r²SCAN predicts that TiFeSi (titanium iron silicide) (Amm2, no. 38) has a Ti 3d PDOS per atom integrated over occupied states of 3.0, a band center ε_3d − EF of occupied Ti states of -2.11 eV, a Fe 3d PDOS per atom integrated over occupied states of 6.9, a band center ε_3d − EF of occupied Fe states of -2.31 eV, a Si 3p PDOS per atom integrated over occupied states of 3.2 and a band center ε_3p − EF of occupied Si states of -3.64 eV.

r²SCAN gives Ca2Pd4AlSi3 (calcium palladium aluminum silicide) (P-4m2, no. 115) a Pd 4d PDOS per atom integrated over occupied states of 9.3, a band center ε_4d − EF of occupied Pd states of -4.01 eV, an Al 3p PDOS per atom integrated over occupied states of 2.3, a band center ε_3p − EF of occupied Al states of -3.34 eV, a Si 3p PDOS per atom integrated over occupied states of 3.1 and a band center ε_3p − EF of occupied Si states of -3.30 eV.

r2SCAN+rVV10 gives MgZr4Te8 (magnesium zirconium telluride) (C2/m, no. 12) a Zr 4d PDOS per atom integrated over occupied states of 3.0, a band center ε_4d − EF of occupied Zr states of -2.98 eV, a Te 5s PDOS per atom integrated over occupied states of 1.8, a band center ε_5s − EF of occupied Te states of -11.59 eV, a Te 5p PDOS per atom integrated over occupied states of 4.5 and a band center ε_5p − EF of occupied Te states of -3.20 eV.

r²SCAN gives Ca2Rh4PdSb3 (calcium rhodium palladium antimonide) (P-4m2, no. 115) a Rh 4d PDOS per atom integrated over occupied states of 8.6, a band center ε_4d − EF of occupied Rh states of -2.56 eV, a Pd 4d PDOS per atom integrated over occupied states of 9.4, a band center ε_4d − EF of occupied Pd states of -2.85 eV, a Sb 5s PDOS per atom integrated over occupied states of 1.6 and a band center ε_5s − EF of occupied Sb states of -10.33 eV.

r²SCAN predicts that Sc2Rh5ZnB2 (scandium rhodium zinc boride) (P4/mbm, no. 127) has a B 2p PDOS per atom integrated over occupied states of 2.5 and a band center ε_2p − EF of occupied B states of -4.40 eV.

r²SCAN predicts that TmNiAl2 (Cmcm) has a Tm 5d PDOS per atom integrated over occupied states of 2.2, a band center ε_5d − EF of occupied Tm states of -2.36 eV, a Ni 3d PDOS per atom integrated over occupied states of 8.9, a band center ε_3d − EF of occupied Ni states of -2.21 eV, an Al 3p PDOS per atom integrated over occupied states of 2.3 and a band center ε_3p − EF of occupied Al states of -2.96 eV.

r²SCAN predicts that PdRhIrO6 (palladium rhodium iridium oxide) (P-31c, no. 163) has a Pd 4d PDOS per atom integrated over occupied states of 8.1, a band center ε_4d − EF of occupied Pd states of -3.67 eV, a Rh 4d PDOS per atom integrated over occupied states of 7.0, a band center ε_4d − EF of occupied Rh states of -3.54 eV, an Ir 5d PDOS per atom integrated over occupied states of 6.4 and a band center ε_5d − EF of occupied Ir states of -4.49 eV.

r²SCAN predicts that Ra3Al2Ge2 (radium aluminum germanide) (Immm, no. 71) has an Al 3p PDOS per atom integrated over occupied states of 2.5, a band center ε_3p − EF of occupied Al states of -2.56 eV, a Ge 4s PDOS per atom integrated over occupied states of 1.5, a band center ε_4s − EF of occupied Ge states of -8.08 eV, a Ge 4p PDOS per atom integrated over occupied states of 3.7 and a band center ε_4p − EF of occupied Ge states of -1.82 eV.